{"compound": "β-gallium sesquioxide", "system": "C-Fe pair (C(O)–Fe(Ga)), charge +3, spin 2, on the Ga site with 6 O at a mean 2.00 Å and the O site with 3 Ga at a mean 1.87 Å, about Cs symmetry, nucleus: O with 3 Ga at 1.93 to 2.03 Å and 1 Fe at 1.97 Å, 1.97 Å from the atom with the most spin, mean of 2 alike", "method": "r²SCAN on HSE06 geometries", "net spin on the atom (in its Voronoi cell) [electrons]": 0.091}
{"compound": "clean (001) surface of monoclinic HfO2", "system": "ordered monolayer of the thiol C11H22S (R-SH → RS* + H*, R = undec-10-enyl, H* on a surface anion)", "method": "optB88-vdW on rev-vdW-DF2 geometries", "remark": "this kind of calculation missed its lab check; at one density or more, includes a rearrangement of the surface", "packing density with the lowest energy per molecule (out of 2.53 and 3.79) [molecules/nm²]": 2.53}
{"compound": "bare m-ZrO2(-111) surface", "system": "surface O atom (bonded to 3 Zr, and to Si of the adsorbate; 0.1 Å below the adsorbate-free surface's top heavy atom) beside intact adsorbed SiH2I2, coverage 0.75 per nm²", "method": "r²SCAN+rVV10", "remark": "partly dissociated, with a bond stretched by over 18%; at best metastable, as a reacted form is lower", "shortest bond length O-Zr [Å]": 2.28, "longest bond length O-Zr [Å]": 2.71, "bond length O-Si (to the adsorbate) [Å]": 1.66}
{"compound": "•Si≡Si3 defect near the Al2O3/Si(001) interface", "system": "0.9 Å into the Si from interface 1, the upper (001) face of Si against Al2O3, total charge 0, reaction: Si-H + NH3 → Si-NH2 + H2", "method": "r²SCAN", "remark": "one path at one site in one model; an end point may not be fully relaxed; more than one step, with one saddle converged; the path dips below its start; not checked against measurements", "forward barrier [eV]": 0.91}